First-principles data

lithium beryllium phosphide (LiBeP) (P4/nmm); GGA-PBEsol; calculated bandgap energy: 1.07 eV
Ag3Au3Sb2 (R3m), at 16 GPa; GGA-PBEsol; calculated bandgap energy: 0.00 eV
LiV2O4 (Fd-3m), +0.75% biaxial strain in the (001) plane; GGA-PBEsol; calculated bandgap energy: 0.00 eV
strontium lead titanium oxide (Sr<sub>2</sub>PbTiO<sub>6</sub>) (P4/mmm); GGA-PBE; calculated bandgap energy: 1.22 eV
potassium aluminum molybdenum oxide (KAlMo<sub>2</sub>O<sub>8</sub>) (P-3m1); GW (G0W0@PBE); calculated bandgap energy: 6.50 eV
Pt3PdGe2Si2 (Pm), +1.6% uniaxial strain along [100], other dimensions held; rev-vdW-DF2; calculated bandgap energy: 0.00 eV
willemite-II Si<sub>3</sub>N<sub>4</sub> (I-43d), (001) plane strained biaxially by +2%; DFT-LDA; calculated bandgap energy: 3.69 eV; vs experimental value: unstrained Si3N4 (c (cubic), Fd-3m): band gap 4.8 eV
silver copper tin selenide (AgCuSnSe<sub>3</sub>) (Cm); r²SCAN; calculated bandgap energy: 0.00 eV
ordered Al<sub>0.625</sub>Ga<sub>0.375</sub>N (P-4); r²SCAN; calculated bandgap energy: 3.65 eV
monoclinic K<sub>2</sub>SnBr<sub>6</sub>, (001) plane strained biaxially by -1.5%; r2SCAN+rVV10; calculated bandgap energy: 2.18 eV
antifluorite Li<sub>2</sub>Te, uniaxial [001] strain of +2.25%, laterally clamped; GGA-PBE; calculated bandgap energy: 2.47 eV
Sn2Pb3Si3 (Pm), -2.4% biaxial strain in the (001) plane; GGA-PBE; calculated bandgap energy: 0.00 eV
rock-salt CsF (Fm-3m); GW (G0W0@PBE); calculated bandgap energy: 8.22 eV; vs experimental value: band gap 9.8 eV (NaCl structure)
lithium nickel phosphide (LiNiP) (P4/nmm); GGA-PBE; calculated bandgap energy: 0.00 eV
ordered Ge<sub>0.625</sub>Si<sub>0.375</sub> (P3m1), pressurized to 1.5 GPa; GFN1-xTB (tight binding); calculated bandgap energy: 0.16 eV
strontium hafnium oxide (SrHfO<sub>3</sub>) (P4/mbm), +1.5% uniaxial strain parallel to [110]; HSE06@PBE; calculated bandgap energy: 5.47 eV; vs experimental value: unstrained SrHfO3 (cubic perovskite, Pm-3m): band gap 6.1 eV